- 4H-carborundum, La_Si, substitutional site 2a, coordination number 4 with C ligands, mean bond length at the site 1.88 Å: DD-RSH-CAM nearest-neighbor La-C distance (charge state +2) 2.29 angstrom, distance of the La atom from the lattice site, charge +2 0.12 angstrom, nearest-neighbor La-C distance (charge state +1) 2.30 angstrom, distance of the La atom from the lattice site, charge +1 0.18 angstrom, nearest-neighbor La-C distance (charge state 0) 2.30 angstrom, distance of the La atom from the lattice site, charge 0 0.20 angstrom
- beta-Si3N4 (P63/m), Al on Si's site next to interstitial O, charge +1, spin 1, about C1 symmetry, nucleus: Al with 4 N at 1.79 to 1.95 Å and 1 O at 1.92 Å, part of the defect, 1.88 Å from the atom with the most spin: HSE06 ²⁷Al quadrupolar coupling constant 13.1 MHz, EFG asymmetry parameter η 0.61, local spin population from Voronoi analysis -0.008 electrons, s-orbital spin population in the atom's PAW sphere -0.005 electrons, p-projected spin magnetization within the atom's PAW sphere -0.009 electrons, atomic d spin population ρ_d (PAW sphere) 0.002 electrons
- Ga-Zn-O in the amorphous phase (Ga:Zn at. ratio 1:2), O atom (bonded to 1 Ga and 2 Zn; 2.99 Å from the defect) at an O vacancy holding one H (charge -1; as H on metal; the missing O was bonded to 1 Ga and 3 Zn; nearest metals Zn at 1.5 Å, Zn at 1.6 Å, Zn at 1.8 Å, Zn at 2.0 Å and Zn at 3.3 Å): HSE06 on r2SCAN geometries (remark: such values missed their lab check; a learned potential made the glass; metals trap two of the electrons, and in HSE06 such forms are almost never as stable as charge +1; the sign means little, as η is near 1) ¹⁷O C_Q -4.07 MHz
- a single Rh adatom on Cu(111): PBEsol (remark: the same calculation in r2SCAN+rVV10 missed its lab check on barriers; functionals disagree on its spin) E_a for hopping along the fast-diffusion direction 0.045 eV
- α-Al2O3(0001), hydroxylated, 15.3 bridging OH groups/nm², reaction O-H* + O-Si(OEt)3* → (O)2Si(OEt)2* + EtOH (later ligand exchange; following O-H* + Si(OEt)4 → O-Si(OEt)3* + EtOH; the grafted Si is bonded to one O of the surface), surface supercell of 1.37 nm²: r2SCAN+rVV10 zero-point energy correction to the activation energy -0.12 eV, change in the reaction energy on including ZPE, with the products fully separated -0.07 eV
- pair of neutral Ti and Mn atoms in vacuum, lowest state found, head-on (180° c.m. scattering), c.m. energies: scalar-relativistic PBE0 (remark: not checked against measurements) minimum interatomic separation R_min in a collision at 1000 eV 0.504 angstrom, minimum interatomic separation R_min in a collision at 3000 eV 0.3375 angstrom
- amorphous MoO3 with 4.1 OH per nm² (a model of molybdenum's native oxide), reaction O-H* + Hf(NMe2)4 → O-Hf(NMe2)3* + HNMe2 (Hf(NMe2)4 = tetrakis(dimethylamido)hafnium) at a full inhibitor layer of butanethiol (bound by BuSH + OH* → C4H9S* + H2O; 4.1 per nm²), less one molecule per cell,, 1.46 nm² cell: rev-vdW-DF2//r2SCAN+rVV10 (remark: not checked against measurements; one patch of a glass that a learned potential made) reaction energy with the products still adsorbed, referenced to the separated reactants -2.13 eV, reaction energy to the fully separated products, referenced to the separated reactants -1.01 eV
- amorphous In-Ga-Zn oxide (In:Ga:Zn = 1:1:2), O atom (bonded to 2 In and 2 Zn; 3.36 Å from the defect) at an O vacancy (charge +2; the missing O was bonded to 1 Ga and 2 Zn; nearest metals Zn at 2.4 Å, Zn at 2.5 Å, Ga at 3.0 Å, Zn at 3.6 Å and Zn at 3.6 Å): LAK on r2SCAN geometries (remark: such values missed their lab check; a learned potential made the glass) ¹⁷O C_Q 2.17 MHz
- reaction Mo((CH3)3CNH)((CH3)3CN)(NH)* → Mo((CH3)3CN)2(NH)* + H* on Mo/N-terminated β-Mo2N(001): RPBE//rev-vdW-DF2 (remark: this method puts whole depositions too far uphill) reaction energy with each species adsorbed separately -0.06 eV
- m-hafnium dioxide, V_O–Si_Hf center, defect charge -2, O site with CN = 3, host d(O–Hf) = 2.04–2.14 Å: r2SCAN Bader charge on a single Hf atom at 4.3 Å from the defect centre 2.65 e, Bader charge on a single O atom at 5.2 Å from the defect centre -1.29 e
- amorphous InGaZnO4 (cooled at 3 K/ps), Zn atom (bonded to 4 O; 3.06 Å from the defect) at interstitial H (charge -1; as a hydroxyl; nearest metals Ga at 2.4 Å, Zn at 2.6 Å, Ga at 2.6 Å, In at 2.7 Å and In at 2.9 Å): r2SCAN (remark: not checked against measurements; a learned potential made the glass; metals trap two of the electrons, and in HSE06 such forms are almost never as stable as charge +1; includes a lasting rearrangement of the glass; without the cell's charged background, about 0.2 eV higher per unit of positive charge; with the core hole its sign may differ) Zn 1s BE shift (initial state only) vs. mean Zn BE of the defect-free film -0.33 eV, initial-state contribution to the Zn 1s binding energy shift, referenced to the same atom with no defect present -0.21 eV
- gas-phase dissociative electron attachment e⁻ + Ta(vinyl)Cl4 → Ta(vinyl)Cl3⁻ (rearranged) + Cl: B2GP-PLYP-D3(BJ)//ωB97X-D3(BJ) (remark: not checked against measurements) thermodynamic threshold energy at 0 K 1.48 eV
- gas-phase reaction V(O)Et3 → V(O)Et2 + Et: PBE0-D3(BJ) ΔH_diss(298 K) of the bond 186.3 kJ/mol, entropy change of the reaction at 298 K and 1 bar 164 J/(mol K)
- aqueous conversion of [Ti(C6H11NO4)(OH)2] (distorted octahedral, singlet, ligand bound by 1 alcohol O, 1 alcohol OH, 1 amine N and 1 carboxyl O, protonated at coordinated alcohol O) to [Ti(C6H10NO4)(OH)(H2O)] (octahedral, singlet, ligand bound by 2 alcohol O, 1 amine N and 1 carboxyl O), balanced by liquid water; ligand, in any protonation state: bicinate: ωB97M-V/SMD//B3LYP-D4 with no outer waters (remark: not checked against measurements) change in standard Gibbs free energy at 25 °C 5.4 kJ/mol
- amorphous mixed oxide of indium, gallium and zinc in the atomic proportions 2:1:2, Zn atom (bonded to 4 O at 1.93 to 2.05 Å), quenched, defect-free, sample ID 4: HSE06 on r2SCAN geometries (remark: such values missed their lab check; a learned potential made the glass; the sign means little, as η is near 1) electric quadrupole interaction constant C_Q(⁶⁷Zn) 17.8 MHz
- InAs (F-43m) with O on 1.56% of the As sites (2.8×10²⁰ cm⁻³), periodic array of neutral dopants, at the undoped r2SCAN+rVV10 lattice: r2SCAN (remark: not checked against measurements) mean Δa/a_0 (free cell) -0.216 %, relative change in lattice parameter per unit dopant concentration -7.77 Å3, computed bandgap variation arising from impurity-induced lattice strain alone 0.036 eV
- monoclinic Ba3Cd2As4 (C2/m), r2SCAN-optimized geometry with lattice parameters b < c < a: PBEsol (remark: without dispersion, so weakly bound layers or chains may lie too far apart; its Fermi surface is small, so slight doping could change this greatly; it has a gap, or nearly one, in some functional, so may be no metal) v_F (Fermi-surface average) 3.66 ×10⁵ m/s
- gas-phase electron–SnH2I2 collision process yielding the SnHI2⁺ fragment ion, a neutral H atom and 2 free electrons: CCSD(T)//ωB97X-D3(BJ) (remark: not checked against measurements) thermodynamic threshold energy at 0 K 10.48 eV
- SiO2 (amorphous, 4.1 surface F per nm²), reaction F* + aniline → NHPh* + HF, 1.45 nm² slab cell, gas phase at 10 Pa: transition-state theory on ωB97M-V//r2SCAN+rVV10 (remark: r2SCAN+rVV10 missed its lab check on sticking probabilities; one patch of a glass that a learned potential made; the slab has a lower form) log10 of the net rate per site in s⁻¹ at 150 °C, ignoring competing reactions -9.7, log10 of the net rate per site in s⁻¹ at 250 °C, ignoring competing reactions -8.0, log10 of the net rate per site in s⁻¹ at 350 °C, ignoring competing reactions -6.9, log10 of the net rate per site in s⁻¹ at 450 °C, ignoring competing reactions -6.1
- gaseous Al(nPr)Cl, name: chloro(propyl)aluminium: CCSD(T)//ωB97X-D3(BJ) (remark: not checked against measurements) vertical ionization potential 7.54 eV, VEA 1.17 eV, adiabatic electron affinity (AEA) 1.60 eV, VDE (anion) 1.94 eV
- Si0.5Ge0.5(100)-(2×1):H surface (initially one H per dimer atom) with HF added at a coverage of 1.6 nm⁻², recoil ejection of F from the surface, primary knock-on atom F, 0.23 Å deeper than the outermost atom, 1 F–Si bond to the slab, directed along the normal toward vacuum, 1.22 nm² cell, 0 K: r2SCAN molecular dynamics (remark: not checked against measurements; from the kinematics of one elastic head-on hit from behind, so not a sputtering threshold) lowest helium ion kinetic energy that can impart the threshold recoil 13.5 eV, lowest neon ion kinetic energy that can impart the threshold recoil 7.75 eV, lowest argon ion kinetic energy that can impart the threshold recoil 8.86 eV, lowest krypton ion kinetic energy that can impart the threshold recoil 12.8 eV, lowest xenon ion kinetic energy that can impart the threshold recoil 17.5 eV, threshold electron energy for knock-on ejection 63.1 keV
- adsorbate-free anatase TiO2(101), reaction Ti(HCOO)* + HCOOH(g) → Ti(HCOO)2* + H* (on O) at a top Ti atom (originally bonded to 5 O), cell area 1.55 nm²: ωB97M-V//r2SCAN+rVV10 (remark: not checked against measurements; a state may be metastable) reaction energy of ligand uptake -1.01 eV
- dissociative electron attachment to gas-phase La(SiH3)Cl2 producing LaCl2⁻ and SiH3: B2GP-PLYP-D3(BJ)//ωB97X-D3(BJ) (remark: not checked against measurements) thermodynamic threshold energy at 0 K 1.05 eV
- Co(0001) (clean surface), surface Co atom (bonded to H and 9 Co; level with the adsorbate-free surface's top heavy atom; one of 3 alike) beside reacted EtSH (split into C2H5S (on Co) and H (on Co)), at a coverage of 1.19/nm²: PBEsol ΔSCF on r2SCAN+rVV10 geometries (remark: its lab check passed, but had no case like this; its calibration, in a metal, may not carry over; other products may be lower; about the mean of a spin-split line) Fermi-referenced Co 2p3/2 XPS binding energy calibrated to a single measured peak 778.18 eV
- uncovered Mo(110) surface, reaction SiMe3* → SiMe2* + Me* (further dissociation; following SiMe3(NMe2) → SiMe3* + NMe2*; the grafted Si is bonded to three Mo of the surface), surface supercell of 1.12 nm²: transition-state theory on rev-vdW-DF2//r2SCAN+rVV10 (remark: not checked against measurements) log10[k(100 °C)/s⁻¹] 6.5, log10[k(200 °C)/s⁻¹] 7.8, log10[k(300 °C)/s⁻¹] 8.6, log10[k(400 °C)/s⁻¹] 9.2
- regular Zn-O bond near the a-HfO2/a-InGaZn4O7 interface, 0.2 Å into the amorphous HfO2 from interface 1, total charge 0, reaction: Zn-O + H2 → Zn-H + H-O: HISS (remark: one path at one site in one model; an end point may not be fully relaxed; not checked against measurements) reverse activation energy 1.05 eV
- a regular Zn-O bond near the interface of amorphous Al2O3 on amorphous InGaZn4O7, 0.1 Å into the amorphous InGaZn4O7 from interface 2, total charge 0, reaction: Zn-O + H2O → Zn-OH + H-O: r2SCAN+rVV10 (remark: one path at one site in one model; the bonds that change differ from those named; an end point may not be fully relaxed; not checked against measurements) initial-state energy relative to the isolated neutral site and gas-phase H2O -0.13 eV
- NiSi2 (Fm-3m), Mn on Ni's site: RPBE (remark: not checked against measurements) relaxation volume ΔV_rel -5.2 Å3, dE_f/dε for biaxial strain in the (001) plane, tension positive 26 meV/%, strain coefficient of the formation energy for uniaxial stress along [100], tension positive 8 meV/%
- splitting of the silicon–oxygen bond of SiF3-OGe(OH)3, a cluster mimicking the oxide formed from SiGe, by a water molecule in aqueous solution, microsolvated by 3 additional waters, in pure water, associative channel: ωB97M-V/C-PCM//B3LYP-D4 (remark: this method missed its lab check; the change with temperature is unreliable) log10 of the per-bond transition state theory rate in s⁻¹ at 80 °C in pure H2O 6.5, log10 of the per-bond transition state theory rate in s⁻¹ at 160 °C in pure H2O 5.9
- polar Pca2₁ phase of ZrO2 with 6.25 cat.% Ce, (111) epitaxial film, biaxial strain of +2%, alloy modelled by one Zr30Ce2O64 SQS, spatially uniform switching where the spacer layers turn polar and the polar layers turn into spacers: HSE06 on r2SCAN+rVV10 geometries computed band gap (at the transition state) 4.1 eV
- amorphous In2O3, In atom (bonded to 6 O; 2.51 Å from the defect) at interstitial H (charge -1; as H on metal; nearest metals In at 1.8 Å, In at 2.0 Å, In at 2.5 Å, In at 3.3 Å and In at 3.7 Å): LAK on r2SCAN geometries (remark: such values missed their lab check, which had only other elements; a learned potential made the glass; usually not the lowest form at this charge; the sign means little, as η is near 1) ¹¹⁵In quadrupolar coupling constant C_Q -201 MHz
- pair of neutral H and Cs atoms in vacuum, lowest-energy spin-unrestricted solution found: scalar-relativistic r2SCAN expectation value of S² at a separation of 1.2 Å 0.00, expectation value of S² at a separation of 1.3 Å 0.00, expectation value of S² at a separation of 1.4 Å 0.00, expectation value of S² at a separation of 1.5 Å 0.00, expectation value of S² at a separation of 1.6 Å 0.00, expectation value of S² at a separation of 1.8 Å 0.00